First-principles data

## 1L-ZrSe₃/1L-BiOI
HSE06 with r2SCAN's spin-orbit shift results
calculated bandgap of BiOI: 2.01 eV
calculated bandgap of ZrSe₃: 1.22 eV

## HfC (100)/CaO (100), lattice match 2
r2SCAN+rVV10 results
minimum distance across the interface d_min: 2.16 angstrom
dipole potential step across the interface: 1.58 eV

## P63mc CdSe(11-20) on P63mc MgTe(10-10)
r2SCAN+rVV10 with HSE06 band edges results
valence band step from MgTe to CdSe: -0.00142 eV
conduction band step from MgTe to CdSe: -1.66 eV

## Rb₂S (110)/Cu₃TaS₄ (110) heterojunction, lattice match 2
r2SCAN+rVV10 with HSE06 band edges results
valence band step from Cu₃TaS₄ to Rb₂S: 0.362 eV
conduction band step from Cu₃TaS₄ to Rb₂S: 0.475 eV